Calculated properties

[LAK on r2SCAN geometries] Ga-substituted 3C-SiC (F-43m, 1.56% of the C sublattice, dopant concentration 7.6×10²⁰ cm⁻³), non-SOC calculation, ordered array of neutral impurities, host at its undoped r2SCAN lattice constants (remark: not checked against measurements): calculated mean energy of the majority-spin Ga p level in the gap (above the valence band edge) = 0.94 eV, calculated bottom of the majority-spin Ga p level in the gap (above the valence band edge) = 0.58 eV, calculated top of the majority-spin Ga p level in the gap (above the valence band edge) = 1.18 eV, occupancy of the majority-spin Ga p level in the band gap = 100 %, share on Ga of the majority-spin Ga p level in the gap = 30 %